{"compound": "SnMnSrSb", "space_group": "Cmcm", "method": "HISS", "density of electronic states g(E) within roughly 0.4 eV on either side of the Fermi level [states/eV per atom]": 0.259, "electron spin polarization in an energy window around E_F [%]": 1.59, "maximum atom-resolved spin moment [μB]": 4.633}